First-principles data

Q: What does rev-vdW-DF2 give for Si2Cl6 on Si-precovered (13.7 nm⁻²), Si-terminated NbSi2(10-12) (slab cell with a surface area of 1.53 nm²) (remark: the layer has a lower arrangement that the search missed)?
A: The longest Cl-Si bond length in the adsorbate is 2.06 Å and the d(Si–Si) in the adsorbate is 2.35 Å.

Task: estimate the rev-vdW-DF2 result for SiHCl3 on the Si-terminated (110) surface of Mo3Si precovered with 8.9 C/nm² (slab cell with a surface area of 1.35 nm²) (remark: the surface itself rearranges; may include a further rebuilding of the surface).
Answer: longest Cl-Si bond length in the adsorbate 2.05 Å and Si-H bond length of the adsorbed species 1.49 Å

Task: estimate the rev-vdW-DF2 result for adsorbed SiCl4 on the silicon-terminated (111) surface of C54-phase TiSi2 already bearing 13.2 fluorine adatoms per square nanometer (slab cell with a surface area of 1.36 nm²) (remark: the surface itself rearranges; the layer rearranges into a lower form than its reference; the layer has a lower arrangement that the search missed; the search may have missed a lower arrangement of the layer; may include a further rebuilding of the surface; the layer is metastable).
Answer: longest Cl-Si bond length in the adsorbate 2.04 Å